DFT results

Calculations on a sheet of As2Se3 (diarsenic triselenide) with DFT (r2SCAN) (remark: doubtful: it includes the strain energy of another functional's geometry) yield a formation energy of -0.02 eV/atom. Calculations on monoclinic ordered Cd0.625Hg0.375Te in Pm (33% unlike-species pairs, Pm ordering) with DFT (LDA) yield a formation energy of -0.27 eV/atom. Calculations on SnSiC2 in P3m1 with DFT (PBE) yield a formation energy of 0.42 eV/atom. Calculations on TaWC2 in R-3m with AM05 (remark: doubtful: it includes the strain energy of another functional's geometry) yield a formation energy of -0.26 eV/atom. With PET-OMat-S (machine-learned potential), we obtain for PtAl3 in Cmmm a formation energy of -0.48 eV/atom. Calculations on tetragonal ordered Mg0.75Zn0.25O in P4/mmm with DFT (PBEsol) yield a formation energy of -2.41 eV/atom. Calculations on orthorhombic IrCoNiSi6 in Imm2 with DFT (PBE) (remark: doubtful: it includes the strain energy of another functional's geometry) yield a formation energy of -0.45 eV/atom. With DFT (PBEsol), we obtain for ZrGe2SiO8 in C2 (C2 order with 50% unlike pairs) a formation energy of -2.33 eV/atom. Calculations on γ-phosphorus(V) nitride in Imm2 with PET-OMat-S (machine-learned potential) yield a formation energy of -0.27 eV/atom. Measurements on P3N5 (phase not stated) find a formation enthalpy of -71.4 kcal/mol (298 K). Calculations on rhombohedral Zn3InAlO6 in R3m with revPBE (remark: doubtful: it includes the strain energy of another functional's geometry) yield a formation energy of -1.50 eV/atom. With DFT (PBE), we obtain for hexagonal RhCu in P-6m2 a formation energy of 0.09 eV/atom. With DFT (PBE), we obtain for HfPtS2Se2 in P-3m1 (remark: doubtful: it includes the strain energy of another functional's geometry) a formation energy of -1.01 eV/atom. With rSCAN, we obtain for orthorhombic TiNbO4 in Cmmm (remark: doubtful: it includes the strain energy of another functional's geometry) a formation energy of -3.00 eV/atom. With DFT (PBE), we obtain for cubic Ta3FeAl2C in Fd-3m a formation energy of -0.54 eV/atom. Calculations on GdNi7Au2Ag2 in R-3m with PBE+U yield a formation energy of -0.07 eV/atom. With LAK, we obtain for tetragonal ordered Sr0.5Ca0.5MnBi2 in P4mm (remark: not the ground state; doubtful: it includes the strain energy of another functional's geometry) a formation energy of -0.34 eV/atom. Calculations on monoclinic ordered Hf0.5Zr0.5N in C2/m (50% unlike-species pairs, C2/m ordering) with WC (remark: doubtful: it includes the strain energy of another functional's geometry) yield a formation energy of -1.93 eV/atom. Calculations on orthorhombic KLaTi2O6 in Pmm2 with DFT (r2SCAN) yield a formation energy of -3.35 eV/atom. Calculations on IrCoAl2 in P4/mmm with SevenNet-l3i5 (machine-learned potential) yield a formation energy of -0.82 eV/atom. With optB88-vdW, we obtain for rhombohedral Ti4VC5 in R-3m (remark: doubtful: it includes the strain energy of another functional's geometry) a formation energy of -0.95 eV/atom. With DFT (PBE), we obtain for tetragonal ordered HgS0.5Te0.5 in P4/mmm (remark: doubtful: it includes the strain energy of another functional's geometry) a formation energy of 0.10 eV/atom. Calculations on tetragonal CaPdCoSb2 in P-4m2 with DFT (PBE) yield a formation energy of -0.41 eV/atom. Calculations on orthorhombic PdNi4Si10 in Immm with PET-OMat-S (machine-learned potential) yield a formation energy of -0.31 eV/atom. Calculations on rhombohedral ScBi2AlO6 in R3 with SevenNet-l3i5 (machine-learned potential) yield a formation energy of -2.09 eV/atom. Calculations on cubic Sn3N4 (tritin tetranitride) in I-43d with PET-OMat-S (machine-learned potential) yield a formation energy of 0.28 eV/atom. With DFT (LDA), we obtain for hexagonal Cs2Zn3N2S in P6/mmm a formation energy of -0.24 eV/atom. With DFT (PBEsol), we obtain for trigonal WSSe in P3m1 (remark: doubtful: it includes the strain energy of another functional's geometry) a formation energy of -0.75 eV/atom. Calculations on In2PAs in P-4m2 with DFT (PBEsol) yield a formation energy of -0.21 eV/atom. Calculations on tetragonal ordered W0.75Mo0.25O3 in I4mm with DFT (r2SCAN) (remark: doubtful: it includes the strain energy of another functional's geometry) yield a formation energy of -2.24 eV/atom. With PET-OMat-S (machine-learned potential), we obtain for tetragonal HfSiGe2 in P-4m2 a formation energy of 0.36 eV/atom. With DFT (LDA), we obtain for orthorhombic NbW3S8 in Pmm2 (remark: doubtful: it includes the strain energy of another functional's geometry) a formation energy of -1.08 eV/atom. With DFT (PBE), we obtain for orthorhombic SnPb7 in Pmm2 a formation energy of 0.23 eV/atom.